DFT results

When Al4PAsSb2 [P3m1, trigonal] is calculated with DFT-PBEsol, the E_form is -0.24 eV/atom.
When Cs2Sn4Cl5Br5 [Cm, monoclinic] (under uniaxial strain of +2.4% in the [100] direction) is calculated with DFT-PBE, the volume is 36.6 Å^3/atom.
When ferroelectric LiNbO3 [R3c, rhombohedral] is calculated with SevenNet-0 (machine-learned potential), the lowest q = 0 optical phonon frequency ν_opt (minus sign if imaginary) is 134.2 cm⁻¹.
When Co3PtGeSi3 [R3, rhombohedral] is calculated with PW91 (remark: doubtful: it includes the strain energy of another functional's geometry), the E_form is -0.36 eV/atom.